At the DFT (r2SCAN) level, Ba2TaO3N (Cmcm) shows an average Ba Bader charge of 1.52 e, an average Ta Bader charge of 2.80 e, an average O Bader charge of -1.40 e and an average N Bader charge of -1.65 e.
At the hybrid DFT (HSE06) level, Ni2MnO2(BO3) (Pbam) shows a largest sphere-integrated Mn moment magnitude of 3.37 μB and a largest sphere-integrated Ni moment magnitude of 1.72 μB.
According to DFT (r2SCAN), BaVO2(SeO3)F (Pbca) has an average Ba Bader charge of 1.72 e, an average V Bader charge of 2.31 e, an average Se Bader charge of 2.10 e, an average O Bader charge of -1.07 e and an average F Bader charge of -0.79 e.
According to r2SCAN+rVV10, C10H10Cl2Cr2N2O6 (P21/c) has an average volume per atom of 11.2 Å³/atom.
At the r2SCAN+rVV10 level, LiIn2GeBr5 (Cmc21) shows a ΔE_hull of 117 meV/atom, a crystal binding energy relative to isolated atoms of 2.92 eV/atom and a ρ_calc of 4.45 g cm⁻³.
At the DFT (r2SCAN) level, Ti4Ta2Al3N3 (C2/c) shows a theoretical electronic band gap E_g with SOC included of 0.00 eV.
At the DFT (r2SCAN) level, Sr2Mg5Al5 (Pmmm) shows a lightness (L*) of 85, an a* value of 0.00, a b* of -2 and a CIELAB chroma C* of 2.
At the DFT (r2SCAN) level, BaNiAl9 (P63/mmc) shows an electronic density of states at the Fermi level N(E_F) of 0.32 per eV per atom.
At the DFT (r2SCAN) level, Ca4SiP (P4/mmm) shows a ρ × λ (worst axis) of 33.3 ×10⁻¹⁶ Ω m².
At the DFT (r2SCAN) level, Rb2NaGdF6 (Fm-3m) shows a per-atom electron population of the occupied F(2p) states of 5.7 and an occupied F 2p band center relative to the valence band maximum of -1.58 eV.
According to DFT (r2SCAN), Cu3Ti8S16 (C2/m) has a plasma energy of 2.24 eV, a r.m.s. Fermi speed of 2.83 ×10⁵ m/s, a bulk resistivity × electron mean free path of 30.0 ×10⁻¹⁶ Ω m², a lowest free-carrier plasma energy of 1.42 eV, a Drude plasma energy (maximum over directions) of 2.66 eV and a ρλ along the most favorable axis of 21.2 ×10⁻¹⁶ Ω m².
At the DFT (r2SCAN) level, Sr3USc2P6 (C2/m) shows a theoretical min. direct gap (incl. SOC) of 0.71 eV.
According to hybrid DFT (HSE06), TlSrF3 (R3c) has a theoretical minimum direct band gap of 5.50 eV, a theoretical electronic band gap E_g with SOC included of 5.32 eV and a theoretical min. direct gap (incl. SOC) of 5.32 eV.
At the DFT (r2SCAN) level, Ti11Ni4Ga9 (Cmmm) shows an average volume per atom of 14.8 Å³/atom.
According to DFT (r2SCAN), ZrAgB (R3m) has a plasma energy of 2.38 eV, a r.m.s. Fermi speed of 3.03 ×10⁵ m/s, a bulk resistivity × electron mean free path of 29.3 ×10⁻¹⁶ Ω m², a lowest free-carrier plasma energy of 1.51 eV, a Drude plasma energy (maximum over directions) of 2.71 eV and a ρλ along the most favorable axis of 23.3 ×10⁻¹⁶ Ω m².
According to DFT (r2SCAN), CuAu6Al (Cmmm) has a reflectance at a wavelength of 450 nm of 52 %, a reflectance at a wavelength of 550 nm of 66 %, a reflectance at a wavelength of 633 nm of 71 % and a reflectance at a wavelength of 650 nm of 73 %.